Simulation summary

## wurtzite ZnO (space group P63mc), Ag on Zn's site next to In on Zn's site, charge +1, spin 1/2, about C1 symmetry, nucleus: Zn with 4 O at 1.95 to 1.99 Å, 3.05 Å from the atom with the most spin
DD-PBE0 on HSE06 geometries results
remark: the isotropic part lacks core polarization
isotropic hyperfine coupling constant of ⁶⁷Zn: -6.22 MHz
Zn-67 anisotropic HFCC A_dip (A∥ = A_iso + 2A_dip): 0.86 MHz

## IGZO (space group P2/m), W dopant on an In site, Ga and Zn ordered in rows, charge +1, spin 1, on the In site with 6 O at a mean 2.19 Å, about C2h symmetry, nucleus: Zn with 4 O at 1.96 to 2.04 Å, 3.55 Å from the atom with the most spin, mean of 4 alike
DD-PBE0 on HSE06 geometries results
remark: sensitive to the k-mesh; the isotropic part lacks core polarization
isotropic hyperfine coupling constant of ⁶⁷Zn: 2.87 MHz
Zn-67 anisotropic HFCC A_dip (A∥ = A_iso + 2A_dip): 0.17 MHz

## monoclinic gallium oxide, S–Zn complex (S_O–Zn_Ga), charge 0, spin 1/2, on the Ga site with 4 O at a mean 1.84 Å and the O site with 3 Ga at a mean 1.91 Å, about Cs symmetry, nucleus: Zn with 3 O at 1.87 to 1.89 Å and 1 S at 2.31 Å, part of the defect, 2.31 Å from the atom with the most spin
HSE06 results
remark: this charge is never the stable one; the isotropic part lacks core polarization
isotropic hyperfine coupling constant of ⁶⁷Zn: -16.0 MHz
Zn-67 anisotropic HFCC A_dip (A∥ = A_iso + 2A_dip): 2.88 MHz